DFT results

wurtzite magnesium selenide, Hf_Mg defect, on 1 of 24 sublattice sites by DFT (PBEsol) => substitution energy 3.04 eV
CuGaTe4Zn2 (space group I-42m), Bi_Te defect, on 1 of 16 sublattice sites by hybrid DFT (HSE06) => substitution energy 1.95 eV
Al2GaMn (space group P4_2/mnm) by DFT (PBEsol) (remark: doubtful) => energy of mixing from MnGa3 and MnAl3 in the P42/mnm structure -23.99 meV/atom
Bi2La3Se (space group P-3m1), (10-10) surface, thickness t = 3.9 Å by HSE03 => density of states within about 0.2 eV of the Fermi level 0.551 states/eV per atom